{"compound": "non-crystalline In–Ga–Zn oxide with [In]:[Ga]:[Zn] = 1:3:6", "system": "O atom (bonded to 2 Ga and 1 Zn; 3.74 Å from the defect) at interstitial H (charge +1; as a hydroxyl; nearest metals Ga at 2.5 Å, Zn at 2.6 Å, In at 3.0 Å, Zn at 3.0 Å and Zn at 3.1 Å)", "method": "DFT (r2SCAN)", "remark": "not checked against measurements; a learned potential made the glass; without the cell's charged background, about 0.2 eV higher per unit of positive charge; with the core hole its sign may differ", "ΔEB(O 1s, initial state) with respect to the pristine-film O average [eV]": 0.27, "O 1s BE shift (initial state only, same atom, defective minus pristine) [eV]": 0.16}
{"compound": "the aqueous oxidation of the Ge-Si bond of GeH(SiH3)2-SiH3 (a cluster model of SiGe) by H2SO5", "system": "3 further explicit waters, etchant at 1 mol/L, its parts already together, one-step oxidation", "method": "ωB97M-V/SMD//B3LYP-D4", "remark": "this method missed its lab check; the change with temperature is unreliable; probably too high, as this functional overestimates saddles with a long O-O bond; ωB97M-V's barriers for Ge and SiGe are far above those from measured etch rates", "overall free-energy barrier ΔG‡ (80 °C, largest climb from the reactants or any earlier minimum) [kJ/mol]": 143.5, "log10 of the per-bond transition state theory rate in s⁻¹ at 80 °C with 1 M preformed etchant complex": -8.4, "overall free-energy barrier ΔG‡ (130 °C, largest climb from the reactants or any earlier minimum) [kJ/mol]": 151.9, "log10 of the per-bond transition state theory rate in s⁻¹ at 130 °C with 1 M preformed etchant complex": -6.8}
{"compound": "non-crystalline In–Ga–Zn oxide with [In]:[Ga]:[Zn] = 2:1:1", "system": "O atom (neighbours In at 2.08 Å (which has 5 O), In at 2.10 Å (4 O), In at 2.27 Å (4 O), In at 2.30 Å (5 O); 2.69 Å from the defect) at an O vacancy (charge 0; the missing O was bonded to 3 In and 1 Zn; nearest metals Zn at 1.5 Å, In at 2.1 Å, In at 2.1 Å, In at 2.6 Å and In at 3.5 Å), spectral broadening 1 eV, measured ZnO peak used as the energy calibration standard", "method": "LAK with a full core hole on r2SCAN geometries", "remark": "such values missed their lab check; a learned potential made the glass; it may ionize in a larger cell", "photon energy at which the O K-edge absorption cross section first reaches 0.25 Mb [eV]": 531.39, "intensity-weighted mean energy of the O K-edge absorption (528–548 eV) [eV]": 538.34, "oxygen K-edge absorption peak energy (1st of 5 peaks) [eV]": 532.6, "position of the 2nd of 5 oxygen K-edge absorption peaks [eV]": 537.8, "position of the 3rd of 5 oxygen K-edge X-ray absorption peaks [eV]": 541.4, "E_peak (O K-edge XAS, peak 4 of 5) [eV]": 543.6}
{"compound": "hexagonal La2O3", "space_group": "P-3m1", "system": "Ni on La's site, net spin 2 μB at charge -1 and 1 μB at charge -2, in a metastable form at charge -2", "method": "DFT (r2SCAN)", "remark": "it has rearranged away from the named sites; such energies were too low in their lab check", "vertical absorption energy for exciting an electron from the defect at charge -2 to the conduction band [eV]": 2.68}
{"compound": "In-Ga-O in the amorphous phase (In:Ga at. ratio 1:2)", "system": "O atom (bonded to 2 In and 1 Ga; 3.54 Å from the defect) at interstitial H (charge -1; as H on metal; nearest metals In at 1.9 Å, In at 2.0 Å, Ga at 3.2 Å, Ga at 3.2 Å and In at 3.5 Å)", "method": "LAK on r2SCAN geometries", "remark": "such values missed their lab check; a learned potential made the glass; usually not the lowest form at this charge; includes a lasting rearrangement of the glass", "NQCC C_Q for ¹⁷O [MHz]": 4.74}
{"compound": "NiSi2", "space_group": "Fm-3m", "system": "Pd on Si's site, rich limits set by the pure elements or spontaneous vacancies, ignoring other compounds", "method": "DFT (r2SCAN)", "remark": "not checked against measurements; may not be converged with the cell's size", "solution energy of Pd under Ni-rich conditions, relative to bulk Pd [eV]": -1.37, "solution energy of Pd under Si-rich conditions, relative to bulk Pd [eV]": -1.20}
{"compound": "rutile germanium dioxide", "system": "Ge-site Y, total magnetization (μB): 1 for q = 0, 0 for q = -1", "method": "hybrid DFT (HSE06)", "remark": "such energies were too low in their lab check", "Eem^vert (e⁻ capture, initial q = 0) [eV]": 2.09, "vertical photoionization energy for hole emission from charge state 0 [eV]": 1.68}
{"compound": "Nb3Al", "space_group": "Pm-3n", "system": "free-standing 0.46 nm thick (100) film, 3 atomic layers, both faces Al/Nb-terminated", "method": "DFT (r2SCAN)", "remark": "this method missed its lab check on elements' work functions; magnetic here, unlike the bulk, perhaps spuriously", "workfunction ϕ [eV]": 4.24}